Computed values

* tetragonal ZnBeS$_2$ (space group I$\bar{4}$2d), at 600 K: r2SCAN frequency below which heat is carried (50%) 56 cm-1, frequency below which heat is carried (90%) 107 cm-1